DFT results

We ran HSE06+D3 on a neutral Se vacancy in Pb3Bi2Se6 (R-3m) (Se-rich) and found that its formation energy E_f is 2.21 eV.